Simulation summary

Compound	Space group	Case	Functional	Strain energy Es [meV per atom]	Mean in-plane normal stress in the tension-positive convention [GPa]
1T-HfS2	P-3m1	+1% biaxial strain in the (0001) plane	PBE+D3(BJ)	1.787	1.635
MgZn3O4	P3m1	+1% biaxial strain in the (11-20) plane, other dimensions held	MACE-MPA-0 (machine-learned potential)	2.115	2.677